Calculated properties

## Ca5Sr2Ba5 (#12)
r2SCAN meta-GGA results
density of electronic states g(E) within roughly 0.4 eV on either side of the Fermi level: 1.396 states/eV per atom

## Au3CuNi10Ir2 (#47)
DFT (PBEsol) results
remark: doubtful
density of electronic states g(E) within roughly 0.4 eV on either side of the Fermi level: 1.607 states/eV per atom
spin polarization ratio near the Fermi energy: -20.54 %
largest local magnetic moment (spin contribution): 0.365 Bohr magnetons